{"formula": "(11-20)-oriented NiAuSnSb surface", "sg": "P3m1", "case": "8.2 Å slab", "xc": "PBEsol", "DOS within ~0.2 eV of EF [states/eV per atom]": 0.608}
{"formula": "Fe5B2Si", "sg": "Fmmm", "case": "Al-on-Si substitution, on 1 of 4 sublattice sites", "xc": "r²SCAN", "DOS within ~0.4 eV of EF [states/eV per atom]": 0.550, "spin polarization ratio near the Fermi energy [%]": -37.98, "total spin moment ms of the cell [Bohr magnetons]": 42.44, "highest spin magnetic moment among all atomic sites [Bohr magnetons]": 2.469}
{"formula": "Mn2IrSi", "sg": "F-43m", "xc": "LDA", "DOS within ~0.2 eV of EF [states/eV per atom]": 0.704, "Fermi velocity averaged over the Fermi surface [10⁵ m/s]": 2.165, "spin polarization ratio near the Fermi energy [%]": 92.08, "highest spin magnetic moment among all atomic sites [Bohr magnetons]": 2.684}
{"formula": "Mg3ZnBi2Sb2N8", "sg": "P1", "xc": "HSE06", "V/N [Å³/atom]": 14.8}
{"formula": "Mn2Fe3Ni7", "sg": "F222", "xc": "LDA", "remark": "doubtful: it includes the strain energy of another functional's geometry", "ΔEf [eV per atom]": 0.12}
{"formula": "BaYb2NiO5", "case": "(100)-oriented film, around 7 Å in thickness", "xc": "r²SCAN", "remark": "doubtful; 4f levels left out", "ionisation energy [eV]": 2.94}
{"formula": "LaGa2Si2", "sg": "P-3m1", "case": "Sb-on-Si substitution, on 1 of 18 sublattice sites", "xc": "LDA", "remark": "doubtful: it includes the strain energy of another functional's geometry", "ΔE_sub [eV]": -0.11}
{"formula": "β-NiB4O7", "xc": "PBE0-1/3", "computed energy separation between the highest filled and lowest empty states [eV]": 7.124, "highest spin magnetic moment among all atomic sites [Bohr magnetons]": 1.784}
{"formula": "Si6CSn4Ge", "sg": "P1", "case": "Sb-on-Sn substitution (site 2 of 4), on 1 of 12 sublattice sites", "xc": "HSE06", "DOS within ~0.4 eV of EF [states/eV per atom]": 0.147}
{"formula": "Sc4AgCu2Al", "sg": "R-3m", "case": "neutral Al vacancy, 32 atoms/cell", "xc": "HSE06", "DOS within ~0.4 eV of EF [states/eV per atom]": 0.582}
{"formula": "Y2FeGa6", "case": "(111)-oriented film, slab thickness of about 15 Å, indexed in the ordered cell, Ga atoms nearest the surface replaced with Zn", "xc": "PBEsol", "DOS within ~0.2 eV of EF [states/eV per atom]": 0.646, "spin polarization ratio near the Fermi energy [%]": -2.37, "highest spin magnetic moment among all atomic sites [Bohr magnetons]": 1.937}
{"formula": "Sr4CaBi2O2", "sg": "P4/mmm", "xc": "SevenNet-0 (machine-learned potential)", "V/N [Å³/atom]": 28.8}
{"formula": "ilmenite-type ZnSnO3", "case": "Co-on-Sn substitution, on 1 of 8 sublattice sites", "xc": "r²SCAN", "total spin moment ms of the cell [Bohr magnetons]": 5, "highest spin magnetic moment among all atomic sites [Bohr magnetons]": 3.156}
{"formula": "(110)-oriented SrCaGe surface", "sg": "F-43m", "case": "7.8 Å slab", "xc": "HSE06", "computed minimum direct energy gap [eV]": 0.362}
{"formula": "CuAlSnSe4", "sg": "Imma", "case": "neutral Sn-on-Cu antisite, 28-atom cell, from the pure elements", "xc": "r²SCAN", "formation enthalpy [eV]": 1.78}
{"formula": "Hf2SnSb3", "sg": "P-4m2", "case": "neutral Sb vacancy (5-fold site), 24-atom cell, from the pure elements", "xc": "LDA+SOC", "remark": "doubtful: it includes the strain energy of another functional's geometry", "formation enthalpy [eV]": 2.98}
{"formula": "(110)-oriented LiZrRhSn surface", "sg": "F-43m", "case": "6.8 Å slab", "xc": "PBEsol+DMFT", "highest long-lived on-site d-electron moment in the paramagnetic (PM) phase [Bohr magnetons]": 0.039, "max. d-shell μ_inst [Bohr magnetons]": 1.209, "mass enhancement m*/m": 1.020}
{"formula": "Ta7Mo", "sg": "P-1", "case": "Hf-on-Ta substitution (next to 4 Mo and 4 Ta), on 1 of 28 sublattice sites", "xc": "PBEsol", "DOS within ~0.4 eV of EF [states/eV per atom]": 1.197}
{"formula": "TiNb3Co7Cu", "sg": "R3m", "xc": "r²SCAN", "DOS within ~0.4 eV of EF [states/eV per atom]": 1.286}
{"formula": "(11-20)-oriented Pb4SnSSe4 surface", "sg": "R3m", "case": "6.4 Å slab", "xc": "HSE06", "ionisation energy [eV]": 4.74}
{"formula": "Ta5Al3", "sg": "Fmmm", "xc": "HSE03", "DOS within ~0.4 eV of EF [states/eV per atom]": 0.416}
{"formula": "PdCuZnAl", "sg": "P4mm", "xc": "r²SCAN", "DOS within ~0.4 eV of EF [states/eV per atom]": 0.257}
{"formula": "In3Ga2P4As", "sg": "I-4m2", "case": "Cd-on-In substitution (next to 2 As and 2 P), on 1 of 9 sublattice sites", "xc": "r²SCAN", "computed maximum gap around the Fermi energy [eV]": 0.927, "computed energy separation between the highest filled and lowest empty states [eV]": 0.000}
{"formula": "PtTeCl2", "case": "neutral Pt vacancy in a sheet, 32 atoms/cell", "xc": "HISS", "remark": "doubtful", "ionisation energy [eV]": 7.28}
{"formula": "Y8Ge5Te", "sg": "I-4", "case": "Pb-on-Ge substitution (site 1 of 2), on 1 of 10 sublattice sites", "xc": "HSE12s", "DOS within ~0.4 eV of EF [states/eV per atom]": 0.638}
{"formula": "(010)-oriented BaCuBiSe3 surface", "sg": "P2_1/m", "case": "10.4 Å slab", "xc": "r²SCAN", "computed minimum direct energy gap [eV]": 1.001}
{"formula": "Y3PtAl3Ge2", "sg": "P-62m", "case": "(10-10) surface, 6.0 Å film", "xc": "PBEsol", "work function φ [eV]": 3.22}
{"formula": "Sr5Ga5Bi", "sg": "P-6m2", "case": "In substituting for Bi, 1 in 4", "xc": "r²SCAN", "a-axis lattice constant [Å]": 5.791, "c [Å]": 10.54, "average nearest-neighbor distance at the 5-coordinate dopant site [Å]": 3.367, "ΔV/V (per-atom volumes) [%]": -0.321}
{"formula": "Sr3Tl6AsP5", "sg": "Cm", "xc": "r²SCAN", "V/N [Å³/atom]": 28.3}
{"formula": "Cu2CdO4", "sg": "I4_1/a", "xc": "LDA", "incompressibility [GPa]": 156}
{"formula": "La2PdZn", "sg": "P21/m", "case": "(100) surface, 11.1 Å film", "xc": "r²SCAN+SOC", "work function φ [eV]": 2.65}
{"formula": "RuZn4", "sg": "I4/m", "xc": "r²SCAN", "V/N [Å³/atom]": 13.6}